Computed values

## PdB in P4/nmm
HSEsol results
computed bandgap: 0.00 eV

## Al₃ZnFeMn in I4/mmm, on the lattice of MnFeAgAl3
DFT-HSE06 results
average DOS within approximately ±0.4 eV of the Fermi level: 0.317 states/eV per atom
spin polarization ratio near the Fermi energy: -4.57 %
maximum local spin moment: 3.735 Bohr magnetons

## SrCaS2 in R-3m
PBEsol+D3(BJ) results
ΔHf: -2.36 eV atom⁻¹

## ζ′-SnAu₅, -0.75% uniaxial strain along [0001]
r2SCAN+D3(BJ)-ATM+SOC results
average DOS within approximately ±0.2 eV of the Fermi level: 0.270 states/eV per atom